First-principles data

amorphous form of InGaZnO4, O atom (bonded to 1 In, 1 Ga and 2 Zn; 3.23 Å from the defect) at interstitial H (charge -1; as H on metal; nearest metals Ga at 1.6 Å, Zn at 1.8 Å, Zn at 2.9 Å, Ga at 3.1 Å and Zn at 3.5 Å) by LAK on r²SCAN geometries (remark: such values missed their lab check; a learned potential made the glass; usually not the lowest form at this charge; includes a lasting rearrangement of the glass) -> nuclear quadrupole coupling constant C_Q of ¹⁷O -2.78 MHz
amorphous In-Ga-Zn-O (In:Ga:Zn = 1:4:1), O atom (bonded to 1 In, 1 Ga and 2 Zn; 3.96 Å from the defect) at interstitial H (charge +1; as a hydroxyl; nearest metals Ga at 2.5 Å, Zn at 2.5 Å, In at 3.0 Å, Ga at 3.4 Å and In at 3.4 Å) by r2SCAN (remark: such values missed their lab check; a learned potential made the glass) -> nuclear quadrupole coupling constant C_Q of ¹⁷O -1.39 MHz, EFG tensor asymmetry 0.66
a-InZnO (In:Zn = 1:5), O atom (bonded to 1 In and 3 Zn; 2.59 Å from the defect) at an O vacancy holding two H (charge 0; as two H on metals; the missing O was bonded to 1 In and 3 Zn; nearest metals Zn at 2.0 Å, Zn at 2.1 Å, In at 2.4 Å, Zn at 2.6 Å and Zn at 2.6 Å) by LAK on r²SCAN geometries (remark: such values missed their lab check; a learned potential made the glass; the sign means little, as η is near 1) -> nuclear quadrupole coupling constant C_Q of ¹⁷O -2.38 MHz
amorphous In-Ga oxide (In:Ga = 2:1), O atom (bonded to 4 In at 2.13 to 2.24 Å), defect-free, quenched sample 1 by r²SCAN with semicore states (remark: such values missed their lab check; a learned potential made the glass) -> nuclear quadrupole coupling constant C_Q of ¹⁷O 2.78 MHz